Computed values

* AsIn3Te4Zn (P1, No. 1), Sb-on-Zn substitution (Sb_Zn), substitution level 1/4: DFT-r2SCAN lattice constant a 6.216 Å, lattice constant b 7.587 Å, lattice constant c 7.684 Å, mean distance from the doped site to its 4 nearest neighbours 3.020 Å, change in volume per atom 1.727 %
* Sc5Ge3 (P63/mcm), Ta substituting for Ge, 1 in 12: DFT-r2SCAN lattice constant a 7.953 Å, lattice constant c 5.903 Å, mean distance from the doped site to its 11 nearest neighbours 2.947 Å, change in volume per atom 0.804 %